| Compound | Space group | Method | Remark | Heat of formation [eV atom⁻¹] |
|---|---|---|---|---|
| orthorhombic AlIn4N4Sb | Imm2, No. 44 | SevenNet-l3i5 (machine-learned potential) | - | -0.09 |
| monoclinic IrP2PdZr4 | Pm, No. 6 | DFT-PBEsol | - | -1.09 |
| rhombohedral GaHf2N | R-3m, No. 166 | mBEEF | doubtful: it includes the strain energy of another functional's geometry | -1.14 |
| PbHg3Se3Te | Pmm2 | PET-OMAD-S (machine-learned potential) | - | -0.20 |
| monoclinic Co2Ge3La2PbSi2 | Cm, No. 8 | DFT-PBEsol | - | -0.57 |
| BaPt2P | I41/amd | DFT-PBEsol | - | -0.88 |
| Sc2ZrNiCu2Al3 | Amm2 | DFT (LDA) | doubtful: it includes the strain energy of another functional's geometry | -0.54 |
| CoFe | Pnma | r2SCAN+rVV10 | - | 0.01 |
| tetragonal AgPt8 | I4/mmm, No. 139 | DFT-PBEsol | - | 0.05 |
| Zn2Fe3Ge | R-3m | WC | doubtful: it includes the strain energy of another functional's geometry | 0.05 |
| rhombohedral C2Li2MgO6 | R-3, No. 148 | DFT-PBEsol | - | -2.04 |
| tetragonal MgN2Ti | I-42d, No. 122 | hybrid DFT (HSE06) | doubtful: it includes the strain energy of another functional's geometry | -1.38 |
| orthorhombic Ga2PdSc2 | Amm2, No. 38 | DFT-PBEsol | - | -0.74 |
| orthorhombic Fe2MgO3 | Immm, No. 71 | DFT-PBEsol | - | -1.54 |
| Ti3P | I-4 | SevenNet-l3i5 (machine-learned potential) | - | -0.90 |
| rhombohedral Ca2O9SrTl4 | R32, No. 155 | DFT-PBEsol | - | -1.53 |
| tetragonal BiCu2MnSe4 | I-42m, No. 121 | MACE-MPA-0 (machine-learned potential) | - | -0.28 |
| trigonal Au2Li7 | P-31m, No. 162 | DFT (LDA) | - | -0.28 |
| trigonal ordered Mg0.25Zn0.75S0.75Te0.25 | P3m1, No. 156 | MS-B86bl | doubtful: it includes the strain energy of another functional's geometry | -0.77 |
| ScInAl2O6 | P-3m1 | LAK | - | -3.13 |
| monoclinic ordered Hf0.25Zr0.5Ti0.25Te2 | P2/m, No. 10 | DFT (LDA) | doubtful: it includes the strain energy of another functional's geometry | -0.83 |
| rhombohedral Al6As5P | R3, No. 146 | PBEsol+D3(BJ) | doubtful: it includes the strain energy of another functional's geometry | -0.38 |
| cubic Hf3Ir | Pm-3n, No. 223 | DFT-PBEsol | - | -0.46 |
| tetragonal Fe5Ni2Pt | I4/mmm, No. 139 | hybrid DFT (HSE06) | - | -0.25 |
| Sr2Mg2SiSn | P21/m | DFT-PBEsol | - | -0.51 |
| rhombohedral CGe | R3m, No. 160 | PET-OMat-S+D3(BJ) (machine-learned potential) | - | 0.33 |
| monoclinic BeS3SeZn3 | Cm, No. 8 | DFT-PBEsol | - | -0.80 |
| trigonal Ba3O9TaTi2 | P-3m1, No. 164 | DFT (r2SCAN) | - | -3.41 |
| CSi7 | R-3m | WC | - | 0.43 |
| La2PdZnSb2O2 | P-4m2 | hybrid DFT (HSE06) | doubtful: it includes the strain energy of another functional's geometry | -1.96 |
| orthorhombic C3Cr4O | Cmmm, No. 65 | DFT (r2SCAN) | - | -0.38 |
| trigonal Hf4NbSe5Te5 | P3m1, No. 156 | r2SCAN-L | doubtful: it includes the strain energy of another functional's geometry | -1.09 |